First-principles data

SiI2CH3 adsorbed on Si-terminated tetragonal MoSi2(112) by r2SCAN+rVV10//rev-vdW-DF2 (remark: the same calculation in rev-vdW-DF2 missed its lab check) -> formation energy (against CH4(g), SiH4(g), HI(g) and H2(g)) -2.73 eV
atomic oxygen adsorbed on rhodium (111) with oxygen preadsorbed at 7.9 atoms/nm², 1.01 nm² cell by rev-vdW-DF2 (remark: this method missed its lab check on clean surfaces) -> formation energy (against H2O(g) and H2(g)) 1.31 eV, change in adsorption energy from the clean surface (positive if weaker) 1.10 eV
adsorbed CH₂C(C)O on Ru(101̄5) by optB88-vdW//rev-vdW-DF2 (remark: the same calculation in rev-vdW-DF2 missed its lab check) -> formation energy (against CH4(g), H2O(g) and H2(g)) 2.00 eV
substitutional N at the O site in amorphous InGaZnO₄ quenched at 270 K/ps, at an O site originally bonded to Zn at 2.00 Å, Zn at 2.00 Å, In at 2.09 Å, Ga at 2.26 Å, Fermi level at the conduction band minimum, against ½N2 and ½O2 by HSE06 (relaxed in HSE06) (remark: a learned potential made the glass; not checked against measurements, and a related check on crystals missed; one site in one model) -> formation energy (charge 0) 4.35 eV, formation energy (charge -1) 3.85 eV
O-site vacancy in amorphous quaternary In–Ga–Zn–O, In:Ga:Zn = 1:1:2, mean over sites, Fermi level at the conduction band minimum, against ½O2 by HISS (remark: a learned potential made the glass; not checked against measurements) -> formation energy (charge +2) 4.68 eV
atomic H adsorbed on Cu(111) by optB88-vdW//rev-vdW-DF2 (remark: the same calculation in rev-vdW-DF2 missed its lab check) -> formation energy (against H2(g)) -0.16 eV
adsorbed cyclo[C(CH₂CH₃)(SiH₂)CHCHCHCH] on the Ru/Si-terminated CsCl-type RuSi(110) surface by r2SCAN+rVV10//rev-vdW-DF2 (remark: the same calculation in rev-vdW-DF2 missed its lab check) -> formation energy (against CH4(g), SiH4(g) and H2(g)) 5.69 eV
adsorbed BO on Mo(111) by rev-vdW-DF2 (remark: this method missed its lab check) -> formation energy (against BH3(g), H2O(g) and H2(g)) -2.86 eV
interstitial O in amorphous In-Ga-Zn oxide (In:Ga:Zn = 1:2:1), at a site where it rests at charge 0 as a peroxide ion, with O bonded to Ga at 1.91 Å, Ga at 2.11 Å, and O bonded to Ga at 1.95 Å, Zn at 2.03 Å, Fermi level at the conduction band minimum, against ½O2 by DFT-r2SCAN (remark: a learned potential made the glass; not checked against measurements, and a related check on crystals missed; a single hole may be bound too weakly; one site in one model; includes a lasting rearrangement of the glass) -> formation energy (charge -1) 0.13 eV
PH₂* on Si-terminated IrSi(011) (setting with b < a < c) by rev-vdW-DF2 (remark: this method missed its lab check) -> formation energy (against PH3(g) and H2(g)) -1.48 eV
Ti(NH2)CpCl adsorbed on N/Ti-terminated TiN(100) by r2SCAN+rVV10//rev-vdW-DF2 (remark: the same calculation in rev-vdW-DF2 missed its lab check) -> formation energy (against Ti(s), CH4(g), HCl(g), NH3(g) and H2(g)) 0.99 eV
SiCl adsorbed on Si-terminated TaSi2(10-12) by optB88-vdW//rev-vdW-DF2 (remark: the same calculation in rev-vdW-DF2 missed its lab check) -> formation energy (against SiH4(g), HCl(g) and H2(g)) -1.46 eV
O-site N in amorphous In-Zn mixed oxide ([In]:[Zn] = 1:3), at an O site originally bonded to Zn at 1.93 Å, Zn at 1.96 Å, In at 2.17 Å, Zn at 2.19 Å, Fermi level at the conduction band minimum, against ½N2 and ½O2 by DFT-r2SCAN (remark: a learned potential made the glass; not checked against measurements, and a related check on crystals missed; one site in one model) -> formation energy (charge +1) 4.61 eV, formation energy (charge -1) 4.11 eV
interstitial O in amorphous Ga-Zn-O with an Ga/Zn atomic ratio of 1/5, at a site where it rests at charge 0 as a peroxide ion, with O bonded to Ga at 1.94 Å, Zn at 2.05 Å, Zn at 2.23 Å, and O bonded to Zn at 1.97 Å, Zn at 2.14 Å, Fermi level at the conduction band minimum, against ½O2 by HISS (remark: a learned potential made the glass; not checked against measurements, and a related check on crystals missed; one site in one model) -> formation energy (charge 0) 0.81 eV, formation energy (charge -2) -2.06 eV
O-site vacancy in 1:1 In:Zn amorphous oxide (cation atomic ratio), mean over sites, Fermi level at the conduction band minimum, against ½O2 by HSE06 (relaxed in HSE06) (remark: a learned potential made the glass; not checked against measurements) -> formation energy (charge +2) 2.61 eV
Mo(N(CH3)2)2(NH3) adsorbed on Mo/N-terminated β-Mo2N(001) by optB88-vdW//rev-vdW-DF2 (remark: the same calculation in rev-vdW-DF2 missed its lab check) -> formation energy (against Mo(s), CH4(g), NH3(g) and H2(g)) 0.69 eV